amorphous In-Ga-Zn oxide (In:Ga:Zn = 2:3:1), Ga atom (bonded to 4 O; to 5 O without the defect; 3.30 Å from the defect) at interstitial H (charge -1; as a hydroxyl; nearest metals Ga at 2.3 Å, Zn at 2.5 Å, In at 2.6 Å, Ga at 3.1 Å and In at 3.1 Å) by LAK on r2SCAN geometries (remark: such values missed their lab check; a learned potential made the glass; metals trap two of the electrons, and in HSE06 such forms are almost never as stable as charge +1; includes a lasting rearrangement of the glass) → nuclear quadrupole coupling constant C_Q of ⁷¹Ga 24.2 MHz